DFT results

## indium monobismuthide (InBi) (P2/m, No. 10), P2/m order with 42% unlike pairs
DFT-HSE06 results
computed band-gap energy: 0.0 eV

## Cs2KTiF6 (Fm-3m, No. 225), -0.75% biaxial strain in the (111) plane
DFT-r2SCAN results
computed band-gap energy: 0.0 eV

## NaMnPO5 (P-1)
DFT-r2SCAN results
computed band-gap energy: 1.2 eV

## Na5CuN2 (I4/mmm, No. 139), at 2 GPa
DFT-HSE06 results
remark: doubtful
computed band-gap energy: 0.2 eV

## Cs2TaOCl5 (I4mm, No. 107)
DFT-HSE06 results
computed band-gap energy: 4.1 eV

## ZrHf2PtS8 (P3m1, No. 156)
DFT-HSE06 results
computed band-gap energy: 1.4 eV

## LaTaN2O (P21/c)
r2SCAN0 results
computed band-gap energy: 3.2 eV
experiment: LaTaN2O (phase not stated): optical gap = 2.0 eV (powder, diffuse reflectance onset)

## cadmium tin nitride (CdSnN2) (I4_1/amd, No. 141)
r2SCAN+rVV10 results
computed band-gap energy: 0.0 eV

## Sr2ZrPbO6 (Pmna)
TPSSh results
computed band-gap energy: 2.0 eV

## Ru2AgCu3 (Amm2, No. 38), -1.5% uniaxial strain along [001]
HISS results
computed band-gap energy: 0.0 eV

## YGeNO2 (I212121), on the lattice of YTiNO2
DSH results
computed band-gap energy: 2.2 eV

## Pb2Cd3SnS6 (P3m1, No. 156), on the lattice of Pb2Cd3SnSe6
DFT-PBEsol results
remark: doubtful: this method may have relaxed the cell to another structure than the given one
computed band-gap energy: 0.4 eV